When BeSO4 (space group I-4) (+2.4% biaxial strain in the (001) plane) is calculated with DFT-PBEsol, the elastic constant C33 is 80.60 GPa, the elastic constant C44 is 30.72 GPa, the energy relative to the unstrained cell is 1.472 meV/atom, the mean in-plane stress, positive in tension is 1.058 GPa, the Poisson's ratio (Hill average) is 0.100 and the longitudinal speed of sound in a polycrystal is 5.482 km/s.

We ran optB88-vdW on Zn5Ca (space group P6/mmm) and found that its formation energy is -0.30 eV/atom. As measured, it has a formation enthalpy of -0.2386 eV/atom (ξ).

We ran PET-OMat-S (machine-learned potential) on Ti3W5 (space group R32) and found that its elastic constant C44 is 73.76 GPa, its Poisson's ratio (Hill average) is 0.363, its longitudinal speed of sound in a polycrystal is 4.724 km/s, its transverse speed of sound in a polycrystal is 2.190 km/s and its elastic Debye temperature is 289.3 K.

When Al2AsSb (space group P-4m2) (+1.5% biaxial strain in the (001) plane) is calculated with hybrid DFT (HSE06), the calculated band gap is 1.28 eV.